Calculated properties

compound	space group	functional	average Hf-site bond length (4 nearest neighbors) [Å]
Cu2 Hf1 Hg1 S3 Se1	Cm	r²SCAN	2.435
Ge2 Hf1 N8 Si3	Pm	r²SCAN	1.996